Computed values

Within r2SCAN (VASP, four layers), O adsorbed on monolayer Ni on Zn/Cu(111) under +3% strain is found to have an O chemisorption energy at 1/4 ML of -2.81 eV, an adsorbate-induced work function change at 1/4 ML of 0.52 eV and a perpendicular stretch frequency ν_⊥ of O adatoms at 1/4 ML of 481 cm-1.
chemisorbed O on 1 ML of Ru on Ag-covered Au(111) was studied in PET-MAD (a learned potential), where its O chemisorption energy at 1/4 ML equals -5.05 eV, its oxygen adsorption energy for the coverage step from 1/4 to 1/2 ML equals -4.00 eV, its E_ads(O) from 1/2 to 1 ML equals -3.36 eV and its perpendicular stretch frequency ν_⊥ of O adatoms at 1/4 ML equals 334 cm-1.